Simulation summary

Task: estimate the DFT (r2SCAN) result for Mn2 N6 Sr5 (space group C2/c).
Answer: electrons per atom (filled shells, Mn 3d) 5.2, band centre from the valence band top (filled shells, Mn 3d) -3.20 eV, electrons per atom (filled shells, N 2p) 4.5 and band centre from the valence band top (filled shells, N 2p) -3.07 eV

Task: estimate the DFT (r2SCAN) result for Ge6 Mg7 Y4 (space group C2/m).
Answer: electrons per atom (filled shells, Y 4d) 2.2, band centre from the Fermi level (filled shells, Y 4d) -2.51 eV, electrons per atom (filled shells, Ge 4s) 1.5, band centre from the Fermi level (filled shells, Ge 4s) -9.00 eV, electrons per atom (filled shells, Ge 4p) 3.9 and band centre from the Fermi level (filled shells, Ge 4p) -2.70 eV

Task: estimate the DFT (r2SCAN) result for calcium sulfite (space group P2_1/m).
Answer: electrons per atom (filled shells, S 3p) 2.1, band centre from the valence band top (filled shells, S 3p) -5.49 eV, electrons per atom (filled shells, O 2p) 5.0 and band centre from the valence band top (filled shells, O 2p) -3.60 eV

Q: What does r2SCAN+U give for Ba4 Cu3 O9 Sn1 (space group Pm-3n)?
A: The electrons per atom (filled shells, Sn 5p) is 0.9, the band centre from the valence band top (filled shells, Sn 5p) is -4.46 eV, the electrons per atom (filled shells, O 2p) is 5.3 and the band centre from the valence band top (filled shells, O 2p) is -2.13 eV.

Q: What does DFT (r2SCAN) give for In1 La1 Ru1 (space group Pnma)?
A: The electrons per atom (filled shells, La 5d) is 2.2, the band centre from the Fermi level (filled shells, La 5d) is -2.14 eV, the electrons per atom (filled shells, La 4f) is 0.2, the band centre from the Fermi level (filled shells, La 4f) is -1.22 eV, the electrons per atom (filled shells, Ru 4d) is 7.5 and the band centre from the Fermi level (filled shells, Ru 4d) is -1.54 eV.

Task: estimate the DFT (r2SCAN) result for Ca3Be2(HPO4)2(PO4)2·4H2O (space group P-1).
Answer: electrons per atom (filled shells, H 1s) 0.4, band centre from the valence band top (filled shells, H 1s) -6.74 eV, electrons per atom (filled shells, P 3p) 1.1, band centre from the valence band top (filled shells, P 3p) -4.95 eV, electrons per atom (filled shells, O 2p) 5.1 and band centre from the valence band top (filled shells, O 2p) -2.88 eV

Q: What does DFT (r2SCAN) give for Cs3 O8 P2 Y1 (space group P2_1)?
A: The electrons per atom (filled shells, O 2p) is 5.1 and the band centre from the valence band top (filled shells, O 2p) is -2.19 eV.

Task: estimate the DFT (r2SCAN) result for Au1 Ge3 Pd4 Sr2 (space group P-4m2).
Answer: electrons per atom (filled shells, Ge 4p) 3.0 and band centre from the Fermi level (filled shells, Ge 4p) -3.05 eV

Q: What does DFT (r2SCAN) give for Dy3Rh4Ge13 (space group Pm-3n)?
A: The electrons per atom (filled shells, Ge 4p) is 2.6 and the band centre from the Fermi level (filled shells, Ge 4p) is -3.58 eV.

Task: estimate the DFT (r2SCAN) result for In1 Ru1 Sc1 Y1 (space group P4mm).
Answer: electrons per atom (filled shells, In 5s) 1.2, band centre from the Fermi level (filled shells, In 5s) -5.73 eV, electrons per atom (filled shells, In 5p) 2.3 and band centre from the Fermi level (filled shells, In 5p) -2.23 eV

Task: estimate the r2SCAN+rVV10 result for Na3 Pa1 Se6 U2 (space group C2/m).
Answer: electrons per atom (filled shells, Se 4p) 4.6 and band centre from the Fermi level (filled shells, Se 4p) -3.87 eV

Task: estimate the DFT (r2SCAN) result for Au6 Mg1 Pd2 (space group P4_2/mnm).
Answer: electrons per atom (filled shells, Pd 4d) 9.5, band centre from the Fermi level (filled shells, Pd 4d) -2.35 eV, electrons per atom (filled shells, Au 5d) 9.8 and band centre from the Fermi level (filled shells, Au 5d) -4.38 eV